DFT results

MoTaN2 [P3m1, No. 156] by r2SCAN meta-GGA → lattice constant a 2.888 Å, lattice constant c 11.54 Å
Zn2SSe (11-20) [P3m1, No. 156], 5.8 Å thin film by PBE+D4 → electron affinity 3.46 eV